Simulation summary

With r²SCAN, we obtain for Zr on an interstitial site at the Frank sessile partial dislocation of interstitial type in Si in Fd-3m (Burgers vector 1/3⟨111⟩, line along ⟨110⟩, fault plane (111), core structure: 5/7 ring, with every atom fourfold, one defect per 15.4 Å of line) a distance from Zr to its nearest atom (in the bulk, charge +1) of 2.52 Å, a Löwdin charge of Zr (in the bulk, charge +1) of 0.15 e and a Hirshfeld moment of Zr (in the bulk, charge +1) of 0.88 μB.